bare Cu(111), reaction HfCp(NMe2)3 → C11H22HfN3* + H* (by C-H scission; HfCp(NMe2)3 = (cyclopentadienyl)tris(dimethylamido)hafnium) at a full inhibitor layer of 1-octanethiol (bound by OctSH → C8H17S* + ½ H2; 6.1 per nm²), less one molecule per cell,, 1.48 nm² cell
functional: r2SCAN+rVV10
remark: not checked against measurements; a lower path may exist; a surface atom is drawn up, over an unknown barrier; from a constrained structure, not a true saddle
transition-state level, with the zero of energy at the separated reactants: 5.39 eV
ΔE‡ (from the adsorbed state): 5.96 eV
shift of the transition-state energy by the inhibitor, inhibited less uninhibited surface, each at its best site: 6.04 eV

a-TiO2 slab with 4.1 surface OH per nm², reaction [C6H6N]* + MoCl5 → Cl* + [C6H6N]MoCl4 at a full inhibitor layer of aniline (bound by aniline + OH* → C6H6N* + H2O; 2.7 per nm²), less one molecule per cell,, 1.46 nm² of surface per supercell
functional: r2SCAN+rVV10
remark: not checked against measurements; in the adsorbed product the ligand only bridges to the surface; one patch of a glass that a learned potential made
reaction energy before product desorption, relative to the separated reactants: -1.77 eV

a shorted capacitor of wurtzite AlN (0001) between Ta(110) electrodes, 8 cation planes thick, bcc Ta strained to fit the film, abrupt single-domain model, planes counted from the interface that the polarization points away from
functional: r2SCAN+rVV10
remark: not checked against measurements
PDOS of cation plane 1 at the Fermi level: 0.013 per eV per cation
PDOS of cation plane 2 at the Fermi level: 0.00085 per eV per cation
PDOS of cation plane 3 at the Fermi level: 9.2e-05 per eV per cation
PDOS of cation plane 4 at the Fermi level: 1.5e-05 per eV per cation
PDOS of cation plane 5 at the Fermi level: 5e-05 per eV per cation
PDOS of cation plane 6 at the Fermi level: 0.00038 per eV per cation

beta-Ga2O3, cobalt-on-gallium substitution, most favourable atomic arrangement for each defect charge
functional: r²SCAN
remark: the spin is unsure; not checked against measurements
lowest eigenvalue of the elastic dipole tensor in charge state 0 (positive for lattice expansion): -4.1 eV
intermediate eigenvalue of the elastic dipole tensor in charge state 0 (positive for lattice expansion): -3.6 eV
maximum eigenvalue of the elastic dipole tensor P_ij for q = 0 (positive = expansive): -3.5 eV

In-Ga-Zn oxide (amorphous, 3:1:1 metal atomic ratio), O atom (bonded to 3 In; 2.52 Å from the defect) at an O vacancy holding one H (charge -1; as H on metal; the missing O was bonded to 3 In and 1 Ga; nearest metals Ga at 1.4 Å, In at 2.0 Å, In at 2.5 Å, In at 3.6 Å and Ga at 3.9 Å)
functional: r²SCAN
remark: not checked against measurements; a learned potential made the glass; metals trap two of the electrons, and in HSE06 such forms are almost never as stable as charge +1; without the cell's charged background, about 0.2 eV higher per unit of positive charge; with the core hole its sign may differ
initial-state O 1s binding energy relative to the average for oxygen in the defect-free film: -0.12 eV
O 1s BE shift (initial state only, same atom, defective minus pristine): 0.36 eV

gaseous Mo(allyl)⁺, quintet, cation of: (allyl)molybdenum
functional: ωB97X-D3(BJ)
zero point energy (ZPE): 1.915 eV

SiCl2OH* dissociation to SiCl2* + OH* on Si-terminated WSi2(112) (tetragonal phase)
functional: optB88-vdW//rev-vdW-DF2
remark: not checked against measurements
reaction energy for separately adsorbed reactants and products: -0.22 eV

Al on Ti's site in a stack of amorphous HfO2 and amorphous SiO2 between TiN(001) electrodes with 1.7 more O per nm², in the electrode's outer plane at interface 1 (with the amorphous HfO2), at a site bonded to 5 N + 1 O, 8.6×10¹³ per cm²
functional: GGA-PBEsol
remark: one site in one model; only its sign was checked against measurements
Δφ_bn (positive if EWF rises): -0.04 eV

w-GaN:B with B at 12.5% of cation sites, relaxed lattice parameters and positions (zero stress), one Ga42B6N48 SQS, no configurational averaging
functional: GGA-PBEsol
remark: not checked against measurements
longitudinal acoustic velocity along c (open circuit): 8.20 km/s

vacancy-compensated Sc-doped Hf0.5Zr0.5O2 in the antipolar Pbca structure, 6.25% Sc on cation sites, 1.56% V_O on O sites, on a (111) polar-phase template at +3% epitaxial strain, in its own energetically favored orientation, one Hf15Zr15Sc2O63 quasirandom configuration
functional: HSE06 on r2SCAN+rVV10 geometries
remark: not checked against measurements
theoretical E_g (counting any defect levels): 5.28 eV

Zn substituting for Al at the Σ3 (112)[1-10] symmetric tilt grain boundary in CsCl-type RuAl, most stable site, one solute atom per 0.87 nm²
functional: r²SCAN
remark: the host has moments that may be an artifact
smallest Zn-Ru spacing around the Zn solute: 2.57 angstrom
smallest Zn-Al spacing around the Zn solute: 2.63 angstrom
q_Bader of the Zn solute: 0.18 e
Zn solute Voronoi volume: 13.7 Å^3

the gas-phase reaction TiCp2HMe → TiCp2 + CH4
functional: r2SCAN-D4//PBE0-D3(BJ)
remark: not checked against measurements
298 K reaction enthalpy: 9.8 kJ mol⁻¹

pair of neutral Na and Sr atoms in vacuum, Sr → Na (at rest), vs. E_lab, classical scattering on the repulsive part of V(r), lowest state found
functional: scalar-relativistic r2SCAN
remark: not checked against measurements
nuclear stopping cross section at 481 eV: 552 eV Å²
nuclear stopping cross section at 1443 eV: 902 eV Å²
nuclear stopping cross section at 4811 eV: 1480 eV Å²
nuclear stopping cross section at 14434 eV: 2010 eV Å²

amorphous In-Ga-Zn oxide (In:Ga:Zn = 2:1:2), O atom (bonded to 2 In, 1 Ga and 1 Zn; 3.17 Å from the defect) at interstitial H (charge -1; as H on metal; nearest metals Zn at 1.6 Å, Zn at 1.7 Å, Ga at 2.8 Å, Zn at 3.3 Å and Ga at 3.3 Å)
functional: r²SCAN
remark: such values missed their lab check; a learned potential made the glass; usually not the lowest form at this charge
C_Q(¹⁷O): -1.82 MHz
quadrupolar asymmetry parameter η_Q: 0.33

TiPt8 (space group #139)
functional: r2SCAN + spin-orbit coupling
remark: not checked against measurements
specific Sharvin conductance, (001) plane: 0.892 ×10¹⁵ S/m²
specific Sharvin conductance, (100) plane: 0.806 ×10¹⁵ S/m²
specific Sharvin conductance, (110) plane: 0.788 ×10¹⁵ S/m²
specific Sharvin conductance, (101) plane: 0.883 ×10¹⁵ S/m²
specific Sharvin conductance, (111) plane: 0.873 ×10¹⁵ S/m²
mean ballistic G/A, averaged over all planes: 0.842 ×10¹⁵ S/m²

Al on Mo's site in amorphous MoN, mean over sites
functional: RPBE on r2SCAN geometries
remark: not checked against measurements; a learned potential made the glass; some hops differ from the host atom's; only 2 sites gave a value; sites were chosen for an easy hop of the host's atom
solute–vacancy binding energy for an adjacent Mo vacancy (positive = attraction): 0.45 eV
activation energy of the vacancy hop relative to that of Mo itself (difference in barriers minus vacancy binding): -1.07 eV